{"formula": "BC3Re6", "sg": "P-6m2", "xc": "DFT-r2SCAN", "mean atomic volume [Å³/atom]": 11.0}
{"formula": "sodium hexafluorostannate(IV)", "sg": "Fddd", "xc": "DFT-r2SCAN", "mean atomic volume [Å³/atom]": 13.3}